{"formula": "TiAl3 (titanium trialuminide)", "sg": "I4/mmm, tetragonal", "case": "La atom occupying a Ti lattice site", "xc": "PBEsol on r2SCAN geometries", "remark": "not checked against measurements", "heat of solution of lanthanum (references: bulk La and bulk Ti) [eV]": 2.47}
{"formula": "Al3Sc (scandium trialuminide)", "sg": "Pm-3m, cubic", "case": "Pd atom occupying an Al lattice site", "xc": "PBEsol on r2SCAN geometries", "remark": "not checked against measurements", "heat of solution of palladium (references: bulk Pd and bulk Al) [eV]": -1.23}